## Pb2Bi2O4Se [I4/mmm], (001) surface
r2SCAN+rVV10 results
E_surf: 0.20 J/m2

## Zr3O3N2 [Cm], (010) surface
DFT (r2SCAN) results
E_surf: 1.20 J/m2

## (010) Ag2CdSnSe3S surface [Cm]
r2SCAN+rVV10 results
remark: perhaps lowered by a distortion
E_surf: 0.53 J/m2

## Ca2SiS4 [Pnma], (121) surface
DFT (r2SCAN) results
E_surf: 0.58 J/m2